First-principles data

r2SCAN+rVV10 gives C12H24N10O8Zn (P-1) a gap slope with pressure of -61.5 meV/GPa, a calculated gap slope with log volume of 1.32 eV, a calculated least direct gap slope with log volume of 1.21 eV and a hydrostatic bulk modulus of 21.5 GPa.
r2SCAN+rVV10 gives C16H12Mn3N2O16 (P-1) a gap slope with pressure of -162 meV/GPa, a calculated gap slope with log volume of 5.17 eV, a calculated least direct gap slope with log volume of 5.13 eV, a log moment slope with log volume of 0.01 and a hydrostatic bulk modulus of 31.8 GPa.
r2SCAN+U gives Y2CoTiO6 (P21/c) a gap slope with pressure of -12.8 meV/GPa, a calculated gap slope with log volume of 2.34 eV, a calculated least direct gap slope with log volume of 2.05 eV, a log moment slope with log volume of 0.02 and a hydrostatic bulk modulus of 183 GPa.
r2SCAN+U gives Ba<sub>2</sub>MgV<sub>2</sub>Si<sub>4</sub>O<sub>14</sub> (P1) a gap slope with pressure of 17.1 meV/GPa, a calculated gap slope with log volume of -1.31 eV, a calculated least direct gap slope with log volume of -1.06 eV, a log moment slope with log volume of 0.28 and a hydrostatic bulk modulus of 76.8 GPa.
r²SCAN predicts that La2OSeF2 (P63/m) has a gap slope with pressure of -1.1 meV/GPa, a calculated gap slope with log volume of 0.09 eV, a calculated least direct gap slope with log volume of 0.09 eV and a hydrostatic bulk modulus of 80.2 GPa.
r²SCAN predicts that LiBeN<sub>2</sub>H<sub>5</sub>F<sub>4</sub> (Pna2<sub>1</sub>) has a gap slope with pressure of 15.4 meV/GPa, a calculated gap slope with log volume of -0.56 eV, a calculated least direct gap slope with log volume of -0.56 eV and a hydrostatic bulk modulus of 36.5 GPa.
r²SCAN predicts that CaAg<sub>2</sub>F<sub>8</sub> (P4/mcc) has a gap slope with pressure of -65.3 meV/GPa, a calculated gap slope with log volume of 1.67 eV, a calculated least direct gap slope with log volume of 1.40 eV and a hydrostatic bulk modulus of 25.5 GPa.
r2SCAN+U+rVV10 gives C2H14Mn2N2O10P2 (P1) a gap slope with pressure of 24.5 meV/GPa, a calculated gap slope with log volume of -1.24 eV, a calculated least direct gap slope with log volume of -0.67 eV, a log moment slope with log volume of 0.04 and a hydrostatic bulk modulus of 50.4 GPa.